DFT results

| Crystal | Symmetry | Functional | Result |
|---|---|---|---|
| tetragonal AlAu₄La₂Si₃ | No. 115 | DFT (r2SCAN) | field gradient Vzz (La) 5.27 ×10²¹ V/m²; field gradient's asymmetry (La) 0.77; quadrupole coupling size (La) 26.3 MHz; highest NQR line (La) 5.27 MHz; field gradient Vzz (Al) -2.46 ×10²¹ V/m²; field gradient's asymmetry (Al) 0.00 |
| trigonal Bi₂Cl₉Tl₃ | No. 150 | r2SCAN+rVV10 | field gradient Vzz (Bi) -5.70 ×10²¹ V/m²; field gradient's asymmetry (Bi) 0.00; quadrupole coupling size (Bi) 58.1 MHz; highest NQR line (Bi) 9.69 MHz |
| tetragonal Pt₄Si₄SrY | No. 99 | DFT (r2SCAN) | field gradient Vzz (Sr) 2.15 ×10²¹ V/m²; field gradient's asymmetry (Sr) 0.00; quadrupole coupling size (Sr) 15.9 MHz; highest NQR line (Sr) 2.65 MHz; field gradient Vzz (Y) 2.33 ×10²¹ V/m²; field gradient's asymmetry (Y) 0.00 |
| monoclinic Cl₆Ge₂RbTl | No. 15 | r2SCAN+rVV10 | field gradient Vzz (Ge) -11.1 ×10²¹ V/m²; field gradient's asymmetry (Ge) 0.36; quadrupole coupling size (Ge) 52.6 MHz; highest NQR line (Ge) 8.68 MHz |